Computed values

At the PBEsol level, the In–vacancy pair moving on the Ir sublattice in iridium (path: the lowest for long-range travel) shows a migration barrier of 2.95 eV.
According to r2SCAN+rVV10, Ca-doped polar orthorhombic ZrO2 (Pca2₁) with Ca on 3.12% of cation sites and charge-compensating vacancies on 1.56% of O sites (+1% biaxial strain relative to the polar phase's (001) plane, lowest-energy orientation for this phase, one Zr31CaO63 SQS cell) has an effective coordination number of Ca of 5.9, a mean bond length of Ca of 2.307 Å, an effective coordination number of Zr of 6.6, a mean bond length of Zr of 2.146 Å, an effective coordination number of O of 3.4 and a mean bond length of O of 2.147 Å.
According to HSE06, a Se atom occupying an O lattice site in baddeleyite-type hafnium oxide (O site surrounded by 4 Hf atoms averaging 2.20 Å away, m_tot(q = +4) = 0 μB, m_tot(q = +3) = 1 μB, q = +3 not in its ground-state configuration) (remark: it has rearranged away from the named sites; one charge is never the lowest (negative U); such values missed their lab check) has an emission width at 0 K (electron capture at charge +4) of 0.57 eV.
At the RPBE//r2SCAN+rVV10 level, the reaction 1/2 I2(g) → I(surface) on initially unpassivated platinum (111) surface with iodine adsorbed to an areal density of 7.5 atoms/nm² (surface unit cell of 0.80 nm²) (remark: r2SCAN+rVV10 missed its lab check; a rebuilt layer, which a real surface needn't reach; r2SCAN+rVV10's magnetism here may be an artefact) shows a mean reaction energy (from zero up to this coverage) of -0.65 eV and a mean reaction energy (from 5.0 per nm² up to this coverage) of -0.08 eV.